Calculated properties

| Crystal | Functional | Remark | Reaction enthalpy ΔrH at T = 298 K [kJ mol⁻¹] |
|---|---|---|---|
| the gas-phase reaction cyclo[C(CH3)(SiCl3)CHCHCHCH] → MeCp + SiCl3 | ωB97M-V//PBE0-D3(BJ) | not checked against measurements | 301.7 |